Q: What does GGA-PBEsol give for WNb2 (space group P-3m1, trigonal) (+1% biaxial strain in the (0001) plane)?
A: The density of states N(E) averaged over approximately EF ± 0.2 eV is 0.869 states/eV per atom, the ΔE vs. the undeformed cell is 2.310 meV per atom and the direction-averaged in-plane stress σip (positive for tension) is 2.293 GPa.

Task: estimate the DFT-LDA result for Li2LuCl5 (space group I4/m, tetragonal) (-0.75% uniaxial strain along [110]) (remark: doubtful).
Answer: conduction-band effective mass 1.08 m0

Measurements on unstrained TaSe2 (4Hb, P63/mmc) find a = 3.46, c = 25.188 Å. Measurements on unstrained TaSe2 (α) find a density of 8.6 g/cm³.
Task: estimate the PBE+D3(BJ) result for 4H(b)-TaSe2 (-2.4% biaxial strain in the (0001) plane).
Answer: cell parameter a 3.345 Å, c-axis lattice parameter 24.79 Å, D_calc 9.372 g cm⁻³, average nearest-neighbor distance ⟨dNN⟩ 2.579 Å, smallest first-neighbour distance of tantalum 2.577 Å and distance from tantalum to the furthest atom in its first coordination sphere 2.581 Å

Task: estimate the GFN1-xTB (tight binding) result for Ge3Si (space group P-6m2, hexagonal) (+2% uniaxial strain along [0001]) (remark: without LO-TO splitting).
Answer: ω_max(Γ) 349 cm⁻¹

Q: What does GGA-PBE give for BaPbTi2O6 (space group Imm2, orthorhombic) (-1.5% biaxial strain in the (001) plane, other dimensions held)?
A: The direction-averaged in-plane stress σip (positive for tension) is -5.120 GPa.

Q: What does DFT-LDA give for Pd2Pt2GeSi (space group P-6m2, hexagonal)?
A: The density of states N(E) averaged over approximately EF ± 0.2 eV is 0.564 states/eV per atom.

Task: estimate the PBE+D3(BJ) result for Ge2CO2 (space group I-4m2, tetragonal) (-1.6% biaxial strain in the (001) plane).
Answer: cell parameter a 3.081 Å, c-axis lattice parameter 12.70 Å, D_calc 5.217 g cm⁻³, average nearest-neighbor distance ⟨dNN⟩ 1.837 Å, smallest first-neighbour distance of oxygen 1.813 Å and distance from oxygen to the furthest atom in its first coordination sphere 1.813 Å

When CdSnAs2 (I-42d) is measured, a = 6.092 Å (chalcopyrite, X-ray diffraction) and the density is 5.72 g/cm³ (chalcopyrite).
Task: estimate the GGA-PBEsol result for chalcopyrite CdSnAs2.
Answer: cell parameter a 6.111 Å, c-axis lattice parameter 12.01 Å, D_calc 5.643 g cm⁻³ and average nearest-neighbor distance ⟨dNN⟩ 2.628 Å

Q: What does GGA-PBEsol give for B2 OsSi (+4.5% shear strain between [110] and [001])?
A: The lowest optical phonon frequency at Γ (imaginary shown as negative) is 192.2 cm⁻¹.

As measured, Bi2Se3 (tetradymite, R-3m) at ambient pressure has a band gap of 0.27 eV (298 K).
Q: What does r²SCAN+rVV10 give for Bi2Se3 (space group Pnma, orthorhombic) (at 1.5 GPa)?
A: The theoretical band gap is 1.02 eV.

Task: estimate the GGA-PBE result for Hg5Zn3S7Se (space group P3m1, trigonal) (-1.5% biaxial strain in the (11-20) plane).
Answer: ΔE vs. the undeformed cell 2.931 meV per atom and direction-averaged in-plane stress σip (positive for tension) -1.220 GPa

Q: What does EAM (force field) give for FeCo2 (space group P-6m2, hexagonal) (at 8 GPa)?
A: The cell volume per atom is 10.7 A^3/atom.

Measurements on HfO2 (phase not stated) find a smallest direct gap of 5.9 eV.
Q: What does GW (G0W0@PBE) give for rutile HfO2 (space group P42/mnm, tetragonal)?
A: The theoretical smallest direct gap is 5.543 eV.

Task: estimate the GGA-PBEsol result for TaNbN2 (space group P3m1, trigonal) (at 5 GPa).
Answer: density of states N(E) averaged over approximately EF ± 0.4 eV 0.300 states/eV per atom

Q: What does vdW-DF-cx give for CrVTe4 (space group P2/m, monoclinic) (+1.8% shear strain between [010] and [001])?
A: The density of states N(E) averaged over approximately EF ± 0.2 eV is 0.751 states/eV per atom, the spin polarization ratio near the Fermi energy is 68.47 %, the largest single-site spin moment (m_max) is 2.732 Bohr magnetons, the ΔE vs. the undeformed cell is 0.635 meV per atom and the stress in shear is 0.438 GPa.

Task: estimate the PET-MAD-S 1.6 (machine-learned potential) result for Na2SeO (space group P-6m2, hexagonal) (at 10 GPa).
Answer: cell volume per atom 15.2 A^3/atom

Task: estimate the SevenNet-0 (machine-learned potential) result for Zr6PtGa2 (space group P-62m).
Answer: cell volume per atom 20.9 A^3/atom

Task: estimate the GGA-PBE result for Sr2TiNbO6 (space group P4/mmm, tetragonal) (on the lattice of Sr2HfNbO6).
Answer: density of states N(E) averaged over approximately EF ± 0.2 eV 0.239 states/eV per atom

Task: estimate the GGA-PBEsol result for L12 TiRh3.
Answer: lowest optical phonon frequency at Γ (imaginary shown as negative) 171.8 cm⁻¹

Task: estimate the GGA-PBEsol result for In2GaAlS6 (space group Cm, monoclinic).
Answer: harmonic average of the effective mass of holes over crystal directions 1.027 m0

When InSe (layered) is measured, the smallest direct gap is 1.42 eV (optical).
Q: What does HSE06@PBE give for InSe (space group Pnnm, orthorhombic)?
A: The theoretical smallest direct gap is 1.798 eV.

Q: What does GGA-PBE give for Sn5STe4 (space group I4/mmm) (-0.5% biaxial strain in the (001) plane)?
A: The theoretical band gap is 0.00 eV.

Q: What does PBE+D3(BJ) give for GaBNP (space group P-6m2) (+2.4% uniaxial strain along [11-20], other dimensions held)?
A: The average nearest-neighbor distance ⟨dNN⟩ is 1.861 Å, the smallest first-neighbour distance of phosphorus is 1.858 Å and the distance from phosphorus to the furthest atom in its first coordination sphere is 1.875 Å.

Q: What does GGA-PBE give for an ultrathin sheet of WSe2 (+1% biaxial strain in its plane) (remark: without LO-TO splitting)?
A: The ω_max(Γ) is 296 cm⁻¹.

Q: What does GGA-PBEsol give for Sr2LaNbO6 (space group I4/m, tetragonal)?
A: The cell volume per atom is 14.9 A^3/atom.

Q: What does PET-MAD-S 1.6 (machine-learned potential) give for GeSi4C5 (space group Imm2, orthorhombic)?
A: The lowest optical phonon frequency at Γ (imaginary shown as negative) is 189.2 cm⁻¹.

Q: What does MACE-MPA-0 (machine-learned potential) give for MoAl2B2 (space group Imm2)?
A: The lowest optical phonon frequency at Γ (imaginary shown as negative) is 65.14 cm⁻¹.

Task: estimate the r²SCAN+SOC result for NbZrTa2Si8 (space group Amm2, orthorhombic) (remark: doubtful: it includes the strain energy of another functional's geometry).
Answer: enthalpy of formation -0.38 eV per atom

Q: What does GGA-PBEsol give for Fe2Si3 (space group P-4c2, tetragonal)?
A: The cell parameter a is 5.275 Å, the c-axis lattice parameter is 8.377 Å, the D_calc is 5.583 g cm⁻³, the average nearest-neighbor distance ⟨dNN⟩ is 2.198 Å, the smallest first-neighbour distance of silicon is 2.182 Å and the distance from silicon to the furthest atom in its first coordination sphere is 2.422 Å.

Q: What does GGA-PBEsol give for Nb3ZrO8 (space group I-42m) (+0.75% biaxial strain in the (110) plane)?
A: The theoretical band gap is 0.00 eV.

Q: What does MACE-MPA-0 (machine-learned potential) give for YScP2 (space group P4/mmm, tetragonal)?
A: The enthalpy of formation is -1.52 eV per atom.

Task: estimate the r²SCAN result for Ta4C3Si (space group P63/mmc, hexagonal).
Answer: lowest optical phonon frequency at Γ (imaginary shown as negative) 53.65 cm⁻¹